Simulation summary

Calculations on a sodium bismuthide(110) slab in #225 (slab thickness = 5.4 Å) with DFT-PBEsol yield a surface energy per unit area of 0.32 J/m².
Calculations on an As₂B₃Sb(112̄0) slab in #156 (slab thickness = 5.2 Å) with DFT (r2SCAN) yield a surface energy per unit area of 1.36 J/m².
With MS2, we obtain for a GeO₄Sn(100) slab in #113 (slab thickness = 9.3 Å) (remark: doubtful: it includes the strain energy of another functional's geometry) a surface energy per unit area of 1.21 J/m².
Calculations on a niobium nitride(110) slab in #109 (slab thickness = 17.5 Å) with DFT (r2SCAN) yield a surface energy per unit area of 2.95 J/m².